| crystal | system | functional | remark | result |
|---|---|---|---|---|
| bare Cu(111) | C atom (in C5O5W; bonded to O and W; one of 3 alike) of reacted W(CO)6 (split into C5O5W (on Cu) and CO (on Cu)), coverage 1.14 per nm² | r2SCAN+rVV10 | other products may be lower | length of the C–O bond 1.15 Å; length of the C–W bond 2.06 Å; height relative to the topmost heavy atom of the surface before adsorption 2.8 Å |
| amorphous InGaZnO4 | O atom (bonded to 3 In and 1 Zn; to 2 In and 1 Zn without the defect; 2.51 Å from the defect) at interstitial H (charge -1; as H on metal; nearest metals In at 1.9 Å, In at 2.2 Å, Ga at 2.6 Å, Ga at 2.6 Å and Zn at 2.8 Å) | r²SCAN | not checked against measurements; a learned potential made the glass; usually not the lowest form at this charge; without the cell's charged background, about 0.2 eV higher per unit of positive charge; with the core hole its sign may differ | O 1s binding energy shift in the initial-state approximation, relative to the O mean in the pristine film -0.57 eV; initial-state oxygen 1s core-electron binding energy minus that of the same atom without the defect -0.35 eV |